First-principles data

[HSE06+D3] indium gallium chloride InGaCl6 [C2]: density = 3.202 g/cm3, ⟨d_NN⟩ = 2.393 angstrom, unit-cell edge length a = 6.265 angstrom, lattice parameter b = 10.85 angstrom, lattice parameter c = 6.398 angstrom, ∠(a, c) of the conventional cell = 108.6 deg
[v2-sregTM] zirconium palladium silicide Zr2PdSi2 [Immm], under 4.5 GPa pressure: calculated band-gap energy = 0.00 eV